Simulation summary

V2O3(SeO3)2 [P21/c] by r2SCAN+rVV10 => center-to-center distance between adjacent layers in the bulk 5.41 Å, minimum interlayer atom–atom distance 2.78 Å
C10H12CdN4O4 [P-1] by r2SCAN+rVV10 => center-to-center distance between adjacent layers in the bulk 6.06 Å, minimum interlayer atom–atom distance 2.50 Å
Mg(SH)Cl [P63mc] by r2SCAN+rVV10 => center-to-center distance between adjacent layers in the bulk 5.90 Å, minimum interlayer atom–atom distance 2.94 Å
Zr2GaTe [Cmcm] by r2SCAN+rVV10 => center-to-center distance between adjacent layers in the bulk 12.14 Å, minimum interlayer atom–atom distance 3.92 Å
In2TiF6 [C2/m] by r2SCAN+U+rVV10 => center-to-center distance between adjacent layers in the bulk 6.42 Å, minimum interlayer atom–atom distance 3.34 Å
CoTiTe4 [P2/m] by r2SCAN+rVV10 => center-to-center distance between adjacent layers in the bulk 6.37 Å, minimum interlayer atom–atom distance 3.86 Å
NiSCl [Pmmn] by r2SCAN+rVV10 => center-to-center distance between adjacent layers in the bulk 6.89 Å, minimum interlayer atom–atom distance 3.53 Å
Ba6RhIn [C2/m] by r2SCAN+rVV10 => center-to-center distance between adjacent layers in the bulk 6.45 Å, minimum interlayer atom–atom distance 4.24 Å
MgBi2 [Cmcm] by r2SCAN+rVV10 => center-to-center distance between adjacent layers in the bulk 5.96 Å, minimum interlayer atom–atom distance 3.93 Å
AsTe2 [Pnma] by r2SCAN+rVV10 => center-to-center distance between adjacent layers in the bulk 5.02 Å, minimum interlayer atom–atom distance 3.76 Å
Ba6AuAs2 [C2/m] by r2SCAN+rVV10 => center-to-center distance between adjacent layers in the bulk 7.62 Å, minimum interlayer atom–atom distance 4.72 Å
Zn(C2NF3)2(AsF6)2 [P21/c] by r2SCAN+rVV10 => center-to-center distance between adjacent layers in the bulk 10.66 Å, minimum interlayer atom–atom distance 2.71 Å
C16H16CoN2O4 [P-1] by r2SCAN+rVV10 => center-to-center distance between adjacent layers in the bulk 8.03 Å, minimum interlayer atom–atom distance 2.11 Å
GdPSeS3 [P21/m] by r2SCAN+rVV10 => center-to-center distance between adjacent layers in the bulk 6.85 Å, minimum interlayer atom–atom distance 3.61 Å
Ta3SeBr6Cl [P3m1] by r2SCAN+rVV10 => center-to-center distance between adjacent layers in the bulk 6.48 Å, minimum interlayer atom–atom distance 3.55 Å
CuTe [Pmmn] by r2SCAN+rVV10 => center-to-center distance between adjacent layers in the bulk 7.06 Å, minimum interlayer atom–atom distance 4.14 Å
V3SBr6Cl [Cm] by r2SCAN+U+rVV10 => center-to-center distance between adjacent layers in the bulk 6.00 Å, minimum interlayer atom–atom distance 3.70 Å
CuNiTe [C2/m] by r2SCAN+rVV10 => center-to-center distance between adjacent layers in the bulk 7.56 Å, minimum interlayer atom–atom distance 3.85 Å
CrGeOS [Amm2] by r2SCAN+rVV10 => center-to-center distance between adjacent layers in the bulk 7.54 Å, minimum interlayer atom–atom distance 3.17 Å
Ba4IrPd [C2/c] by r2SCAN+rVV10 => center-to-center distance between adjacent layers in the bulk 8.81 Å, minimum interlayer atom–atom distance 4.38 Å
C2H7NaO4S2 [Pna21] by r2SCAN+rVV10 => center-to-center distance between adjacent layers in the bulk 11.68 Å, minimum interlayer atom–atom distance 2.29 Å
BaSrAu [C2/m] by r2SCAN+rVV10 => center-to-center distance between adjacent layers in the bulk 7.30 Å, minimum interlayer atom–atom distance 4.58 Å
Ba2IrIn [Cm] by r2SCAN+rVV10 => center-to-center distance between adjacent layers in the bulk 8.43 Å, minimum interlayer atom–atom distance 4.82 Å
AsTeSe4 [C2/m] by r2SCAN+rVV10 => center-to-center distance between adjacent layers in the bulk 6.16 Å, minimum interlayer atom–atom distance 3.58 Å
C2H6NaO3PSe [P21/c] by r2SCAN+rVV10 => center-to-center distance between adjacent layers in the bulk 10.79 Å, minimum interlayer atom–atom distance 2.38 Å
Nb3SeBr6Cl [P3m1] by r2SCAN+rVV10 => center-to-center distance between adjacent layers in the bulk 6.44 Å, minimum interlayer atom–atom distance 3.56 Å
CrPSeS3 [C2/m] by r2SCAN+rVV10 => center-to-center distance between adjacent layers in the bulk 6.18 Å, minimum interlayer atom–atom distance 3.65 Å
OsBr6F2 [P21/c] by r2SCAN+rVV10 => center-to-center distance between adjacent layers in the bulk 4.30 Å, minimum interlayer atom–atom distance 3.13 Å
C2H3AgN6O2 [P21/c] by r2SCAN+rVV10 => center-to-center distance between adjacent layers in the bulk 10.40 Å, minimum interlayer atom–atom distance 2.41 Å
YInBr6 [C2] by r2SCAN+rVV10 => center-to-center distance between adjacent layers in the bulk 6.35 Å, minimum interlayer atom–atom distance 3.87 Å
W4PCl11 [P1] by r2SCAN+U+rVV10 => center-to-center distance between adjacent layers in the bulk 6.42 Å, minimum interlayer atom–atom distance 3.47 Å
BaSr3Pt [Cmc21] by r2SCAN+rVV10 => center-to-center distance between adjacent layers in the bulk 7.60 Å, minimum interlayer atom–atom distance 4.41 Å